Computed values

r2SCAN gives Ti_Ni substitution at the Σ3 (111)[1-10] STGB in CsCl-type NiAl (solute coverage 3.52 atoms/nm²) (remark: the solute changed the boundary's structure) a minimum Ti-Ni internuclear distance of 2.44 Å, a minimum Ti-Al internuclear distance of 2.63 Å, a Ti solute Bader net charge of 1.20 e and an additional expansion perpendicular to the boundary plane vs. the clean boundary of 0.24 Å.